crystal	case	method	remark	result
CH2CHCHCH2* → CH2CHCHCH* + H* on Mo(110)	-	optB88-vdW//rev-vdW-DF2	the same calculation in rev-vdW-DF2 missed its lab check	reaction barrier measured from the adsorbed reactant 0.58 eV; apparent activation energy relative to the gas-phase reactant -2.09 eV
the reaction Ru(hfac)* + H* → Ru* + Hhfac* on Ru(0001)	Hhfac: hexafluoroacetylacetone (enol), hfac: hexafluoroacetylacetonate	r2SCAN+rVV10//rev-vdW-DF2	this method puts whole depositions too far uphill	reaction energy E_rxn, non-interacting separate adsorbates 0.47 eV
wurtzite zinc monoxide	N dopant on an O site (N_O), charge +2, spin 1/2, about Cs symmetry, nucleus: Zn with 4 O at 1.97 to 1.99 Å, 5.01 Å from the atom with the most spin, mean of 2 alike	HSE	this charge is never the stable one	⁶⁷Zn quadrupolar coupling constant C_Q 3.14 MHz; quadrupolar asymmetry parameter η_Q 0.65; net unpaired spin inside the atomic Voronoi polyhedron 0.001 electrons
hydroxylated monoclinic HfO2(-111) surface (2.3 terminal OH/nm², 2.3 bridging OH/nm²)	F atom (bonded to Si; one of 2 alike) of intact adsorbed SiF4, at a coverage of 0.76/nm²	r2SCAN+rVV10	-	d_F-Si 1.62 Å; vertical distance above the highest heavy atom of the adsorbate-free surface 2.1 Å
O-deficient orthorhombic Pca2_1 Hf0.5Zr0.5O2 with uncompensated vacancies on 3.12% of the O sites	(111) film, equibiaxial strain +2%, one SQS realization, cell contents Hf16Zr16O62	r²SCAN	not checked against measurements	cell length a 5.311 Å; b-axis lattice constant 5.099 Å; lattice constant c 5.092 Å
am-SiO2 with a surface OH concentration of 4.1 per nm²	C atom (in C2H5Al; bonded to 2 H, C and Al) of the adsorbed product of the step O-H* + O-AlEt2* → (O)2AlEt* + C2H6 (earlier: AlEt3 monomer binds at O-H and loses Et as C2H6), at a coverage of 0.69/nm²	r2SCAN on r2SCAN+rVV10 geometries	one small patch, and a learned potential made the glass; the surface is metastable, as it has a lower form; the product may have lower forms	Bader effective charge of carbon in the ground state -0.70 e; C Bader charge (core-hole state, incl. hole charge) -1.36 e; gain in QTAIM electron population of the adsorbate due to the core hole (exaggerates the charge transfer) 0.11
amorphous phase of In-Ga-Zn-O with 4:2:3 cation stoichiometry	Ga atom (with a share of the trapped electrons; neighbours O at 1.85, 1.85 and 1.87 Å; nearest metal In at 2.57 Å; 2.69 Å from the defect) at interstitial H (charge -1; as a hydroxyl; nearest metals Zn at 2.4 Å, Zn at 2.6 Å, Ga at 2.7 Å, In at 2.8 Å and In at 2.8 Å)	LAK on r2SCAN geometries	such values missed their lab check; a learned potential made the glass; metals trap two of the electrons, and in HSE06 such forms are almost never as stable as charge +1; the sign means little, as η is near 1	⁷¹Ga quadrupolar coupling constant C_Q 7.9 MHz; η_Q 0.93
the reaction CH3C(O)CHCHCHCH* → CH2C(O)CHCHCHCH* + H* on Rh(111)	-	RPBE//rev-vdW-DF2	not checked against measurements	reaction energy E_rxn, non-interacting separate adsorbates -0.13 eV